Calculated properties

r2SCAN+rVV10 run on Cu2SeS4 (space group P21) finished: mass density = 3.76 g/cm³, E_hull (compound itself excluded from the hull) = 111 meV/atom, crystal binding energy relative to isolated atoms = 3.40 eV/atom
r2SCAN+rVV10 run on Pb2TeCl2 (space group P-3m1) finished: mass density = 6.58 g/cm³, E_hull (compound itself excluded from the hull) = 58 meV/atom, crystal binding energy relative to isolated atoms = 3.28 eV/atom
r2SCAN meta-GGA run on GeReO4 (space group I41md) finished: mass density = 8.64 g/cm³, E_hull (compound itself excluded from the hull) = 116 meV/atom, crystal binding energy relative to isolated atoms = 5.41 eV/atom
optB86b-vdW run on paraelectric SbSI (space group Pnma) finished: mass density = 5.22 g/cm³, E_hull (compound itself excluded from the hull) = -34 meV/atom [expt.: density = 5.33 g/cm³ (308 K, X-ray)]
r2SCAN+U run on MnReCl6 (space group R3) finished: mass density = 3.89 g/cm³, E_hull (compound itself excluded from the hull) = 36 meV/atom
r2SCAN meta-GGA run on GdAu2Si2 (space group I4/mmm) finished: mass density = 10.88 g/cm³, E_hull (compound itself excluded from the hull) = -9 meV/atom, crystal binding energy relative to isolated atoms = 4.64 eV/atom, D(E_F) = 0.23 per eV per atom
r2SCAN meta-GGA run on BeB4C2N2 (space group P1) finished: mass density = 2.33 g/cm³, crystal binding energy relative to isolated atoms = 6.54 eV/atom
r2SCAN meta-GGA run on Ti5Sn2Si (space group I4/mcm) finished: mass density = 6.01 g/cm³, E_hull (compound itself excluded from the hull) = -23 meV/atom, crystal binding energy relative to isolated atoms = 4.88 eV/atom, D(E_F) = 0.66 per eV per atom
DFT (PBEsol) run on Y2NiGe2 (space group Immm) finished: mass density = 6.57 g/cm³, D(E_F) = 0.92 per eV per atom
DFT (PBE) run on chalcopyrite magnesium silicon nitride finished: mass density = 3.09 g/cm³, E_hull (compound itself excluded from the hull) = 29 meV/atom, crystal binding energy relative to isolated atoms = 5.27 eV/atom [expt.: MgSiN2 (Pna21): density = 3140 kg/m³ (ceramic, 300 K)]
r2SCAN+rVV10 run on 1T-titanium(IV) sulfide (space group P-3m1) finished: mass density = 3.22 g/cm³, E_hull (compound itself excluded from the hull) = -27 meV/atom, crystal binding energy relative to isolated atoms = 5.20 eV/atom [expt.: density = 3.27 g/cm³ (C6), cohesive energy = 4.94 eV per atom (heats of formation)]
r2SCAN meta-GGA run on CaIrBe (space group Imma) finished: mass density = 8.37 g/cm³, crystal binding energy relative to isolated atoms = 4.66 eV/atom, D(E_F) = 0.52 per eV per atom
r2SCAN+rVV10 run on ZnMn2S3 (space group Cm) finished: mass density = 3.81 g/cm³, E_hull (compound itself excluded from the hull) = 70 meV/atom, crystal binding energy relative to isolated atoms = 3.96 eV/atom
r2SCAN+U run on MnSiF6 (manganese hexafluorosilicate) (space group R-3) finished: mass density = 3.43 g/cm³, E_hull (compound itself excluded from the hull) = -54 meV/atom
r2SCAN+U run on ferberite (iron(II) tungstate) finished: mass density = 7.46 g/cm³, E_hull (compound itself excluded from the hull) = -83 meV/atom [expt.: density = 7.51 g/cm³ (ferberite, natural mineral)]
r2SCAN+rVV10 run on CsPb2F5 (space group P-3m1) finished: mass density = 6.65 g/cm³, E_hull (compound itself excluded from the hull) = 69 meV/atom, crystal binding energy relative to isolated atoms = 4.05 eV/atom
DFT (PBE) run on Re2Ga (space group I4/mmm) finished: mass density = 16.75 g/cm³, E_hull (compound itself excluded from the hull) = 59 meV/atom, crystal binding energy relative to isolated atoms = 6.09 eV/atom, D(E_F) = 0.47 per eV per atom
DFT (PBE) run on LaIr4B4 (space group P42/n) finished: mass density = 13.25 g/cm³, E_hull (compound itself excluded from the hull) = -53 meV/atom, crystal binding energy relative to isolated atoms = 7.08 eV/atom, D(E_F) = 0.27 per eV per atom
r2SCAN meta-GGA run on Li4Mn3Ge2P6 (space group C222) finished: mass density = 3.26 g/cm³, crystal binding energy relative to isolated atoms = 3.29 eV/atom, D(E_F) = 0.30 per eV per atom
r2SCAN+U run on Fe2SiO6 (space group P42/mnm) finished: mass density = 4.66 g/cm³, E_hull (compound itself excluded from the hull) = 184 meV/atom
r2SCAN meta-GGA run on CaFe2Co2B4 (space group P-4), no spin finished: mass density = 5.77 g/cm³, crystal binding energy relative to isolated atoms = 5.33 eV/atom, D(E_F) = 0.207 per eV per atom
r2SCAN meta-GGA run on KNaNi2F6 (space group Pmn21) finished: mass density = 4.00 g/cm³, E_hull (compound itself excluded from the hull) = 24 meV/atom, crystal binding energy relative to isolated atoms = 4.24 eV/atom
r2SCAN+rVV10 run on ordered Ba0.5Ca0.5Cl2 (space group P21/c) finished: mass density = 3.42 g/cm³, E_hull (compound itself excluded from the hull) = 37 meV/atom, crystal binding energy relative to isolated atoms = 4.50 eV/atom
r2SCAN meta-GGA run on YAl2Ge2 (space group P-3m1) finished: mass density = 4.63 g/cm³, crystal binding energy relative to isolated atoms = 4.30 eV/atom, D(E_F) = 0.291 per eV per atom